Computed values

According to PBEsol+DMFT, a neutral Mn vacancy in Ba3Mn2WO9 (P-3m1) (30-atom cell) has a maximum long-time d-shell magnetic moment in the paramagnetic phase of 2.988 μ_B and a max. d-shell μ_inst of 3.179 μ_B.
According to PBEsol+DMFT, MnPdP (P-62m) has a maximum long-time d-shell magnetic moment in the paramagnetic phase of 2.070 μ_B and a max. d-shell μ_inst of 2.645 μ_B.
According to PBEsol+DMFT, a (0001) slab of MnNi3 (No. 194) (6.1 Å thick layer) has a maximum long-time d-shell magnetic moment in the paramagnetic phase of 3.789 μ_B and a max. d-shell μ_inst of 3.892 μ_B.
According to PBEsol+DMFT, Cr3Si-type V3Au has a maximum long-time d-shell magnetic moment in the paramagnetic phase of 0.511 μ_B and a max. d-shell μ_inst of 1.975 μ_B.
At the PBEsol+DMFT level, a neutral vacancy on the Zn sublattice (V_Zn) in FeIr4ZnGa2 (No. 123) (32 atoms per supercell) shows a maximum long-time d-shell magnetic moment in the paramagnetic phase of 2.874 μ_B and a max. d-shell μ_inst of 3.029 μ_B.
At the PBEsol+DMFT level, a (001) slab of CrAl8 (No. 139) (7.8 Å thick layer) shows a maximum long-time d-shell magnetic moment in the paramagnetic phase of 4.076 μ_B and a max. d-shell μ_inst of 4.201 μ_B.
At the PBEsol+DMFT level, NbSnS3Se (No. 46) shows a maximum long-time d-shell magnetic moment in the paramagnetic phase of 0.201 μ_B, a max. d-shell μ_inst of 1.670 μ_B and a quasiparticle mass enhancement of 1.119.
According to PBEsol+DMFT, a Zn substitutional on Co (Zn_Co) in Heusler FeCo2Ge (No. 225) (1 out of 16) has a maximum long-time d-shell magnetic moment in the paramagnetic phase of 2.559 μ_B and a max. d-shell μ_inst of 2.748 μ_B.
At the PBEsol+DMFT level, a neutral vacancy on the Cu sublattice (V_Cu) in Sr3Cu2Fe2As4 (No. 164) (33 atoms per supercell) shows a maximum long-time d-shell magnetic moment in the paramagnetic phase of 2.593 μ_B and a max. d-shell μ_inst of 2.797 μ_B.
At the PBEsol+DMFT level, a Fe substitutional on Co (Fe_Co) in NbIr2Co (No. 123) (1 out of 8) shows a maximum long-time d-shell magnetic moment in the paramagnetic phase of 0.718 μ_B and a max. d-shell μ_inst of 1.903 μ_B.
According to PBEsol+DMFT, Ta5Mo (No. 164) has a maximum long-time d-shell magnetic moment in the paramagnetic phase of 0.040 μ_B, a max. d-shell μ_inst of 1.735 μ_B and a quasiparticle mass enhancement of 1.012.
At the PBEsol+DMFT level, a Mg substitutional on Mn (Mg_Mn) in MnIr3 (No. 139) (1 out of 8) shows a maximum long-time d-shell magnetic moment in the paramagnetic phase of 2.637 μ_B and a max. d-shell μ_inst of 3.100 μ_B.
According to PBEsol+DMFT, a thin (001)-oriented layer of Fe2Pd6Ag (ca. 8 Å thick, in the ordered crystal's own setting, outermost Fe sites occupied by Ni) has a maximum long-time d-shell magnetic moment in the paramagnetic phase of 0.937 μ_B and a max. d-shell μ_inst of 1.049 μ_B.
At the PBEsol+DMFT level, ordered Hf0.25Ti0.75Zn2 (No. 156) shows a maximum long-time d-shell magnetic moment in the paramagnetic phase of 0.890 μ_B and a max. d-shell μ_inst of 1.889 μ_B.
According to PBEsol+DMFT, a (100) slab of silver nickelate (No. 12) (10.4 Å thick layer) has a maximum long-time d-shell magnetic moment in the paramagnetic phase of 1.159 μ_B and a max. d-shell μ_inst of 1.464 μ_B.
According to PBEsol+DMFT, Sc2Pt9Ni (No. 123) has a maximum long-time d-shell magnetic moment in the paramagnetic phase of 0.446 μ_B and a max. d-shell μ_inst of 1.044 μ_B.
According to PBEsol+DMFT, Pt substituting for Ni (next to 3 Ge) in La2Ni2GeSi (P-6m2) (1 in 8) has a maximum long-time d-shell magnetic moment in the paramagnetic phase of 0.098 μ_B and a max. d-shell μ_inst of 1.017 μ_B.
According to PBEsol+DMFT, FeCo2InN (P4/mmm) has a maximum long-time d-shell magnetic moment in the paramagnetic phase of 1.518 μ_B and a max. d-shell μ_inst of 2.166 μ_B.
According to PBEsol+DMFT, CuSO3 (No. 12) has a maximum long-time d-shell magnetic moment in the paramagnetic phase of 0.851 μ_B and a max. d-shell μ_inst of 0.939 μ_B.
At the PBEsol+DMFT level, Fe3Al (Fm-3m) shows a maximum long-time d-shell magnetic moment in the paramagnetic phase of 2.305 μ_B and a max. d-shell μ_inst of 2.600 μ_B.
At the PBEsol+DMFT level, Pb substituting for Nb in 1T-NbSe2 (P-3m1) (25% Pb) shows a maximum long-time d-shell magnetic moment in the paramagnetic phase of 0.133 μ_B and a max. d-shell μ_inst of 1.695 μ_B.
At the PBEsol+DMFT level, a (010) slab of aluminum niobate (No. 15) (10.1 Å thick layer) shows a maximum long-time d-shell magnetic moment in the paramagnetic phase of 0.018 μ_B and a max. d-shell μ_inst of 1.379 μ_B.
According to PBEsol+DMFT, TiPt3SSe7 (No. 8) has a maximum long-time d-shell magnetic moment in the paramagnetic phase of 0.000 μ_B and a max. d-shell μ_inst of 1.469 μ_B.
According to PBEsol+DMFT, a (101) slab of FeBi2 (No. 140) (4.4 Å thick layer) has a maximum long-time d-shell magnetic moment in the paramagnetic phase of 2.250 μ_B and a max. d-shell μ_inst of 2.551 μ_B.